Simulation summary

Within r²SCAN, from the optical spectrum, Y2In [P63/mmc] (wavelength: 633, thickness: 10) is found to have a plasma frequency of the Drude term of 2.66 eV.
Ba4Nb10O25 [I-4] was studied in r²SCAN, from the optical spectrum, where its plasma frequency of the Drude term equals 1.64 eV.
Within r²SCAN+rVV10, from the optical spectrum, RaOs2B2 [I4/mmm] is found to have a plasma frequency of the Drude term of 3.08 eV.
Within r²SCAN, from the optical spectrum, Tc3B4C [P-6m2] (wavelength: 633, thickness: 10) is found to have a plasma frequency of the Drude term of 5.05 eV.
Within r²SCAN, from the optical spectrum, ordered Ba0.5Sr1.5As [P-3m1] is found to have a plasma frequency of the Drude term of 1.92 eV.
Li9Hg [P4/mmm] was studied in r²SCAN, from the optical spectrum, where its plasma frequency of the Drude term equals 5.76 eV.
LuAl2B6 [P6/mmm] (wavelength: 633, thickness: 10) was studied in PBEsol, from the optical spectrum, where its plasma frequency of the Drude term equals 5.60 eV.
ThNiSi2 [Cmcm] was studied in r²SCAN, from the optical spectrum, where its plasma frequency of the Drude term equals 3.70 eV.
Within r²SCAN+rVV10, from the optical spectrum, Zn7Sb2 [R-3m] is found to have a plasma frequency of the Drude term of 7.73 eV.
Within r²SCAN+rVV10, from the optical spectrum, Y2NiPo6 [Amm2] is found to have a plasma frequency of the Drude term of 5.64 eV.
CaZn3Ga2 [P6/mmm] was studied in r²SCAN, from the optical spectrum, where its plasma frequency of the Drude term equals 6.48 eV.
Within r²SCAN, from the optical spectrum, SrTl2Sn [P4/mmm] is found to have a plasma frequency of the Drude term of 6.69 eV.
Within r²SCAN, from the optical spectrum, Pd4ZnAl3 [R3] is found to have a plasma frequency of the Drude term of 5.64 eV.
Sr2Cu3O5 [Cmmm] was studied in r²SCAN, from the optical spectrum, where its plasma frequency of the Drude term equals 3.32 eV.
Experimentally, RhSi (phase not stated) has a plasma energy of 1.39 eV (unscreened, free-carrier (Drude) response, optical conductivity). Within PBEsol, from the optical spectrum, RhSi (rhodium silicide) [Pnma] (wavelength: 800, thickness: 10) is found to have a plasma frequency of the Drude term of 2.33 eV.
Ca3Cu2O4Cl2 [I4/mmm] was studied in r²SCAN, from the optical spectrum, where its plasma frequency of the Drude term equals 3.16 eV.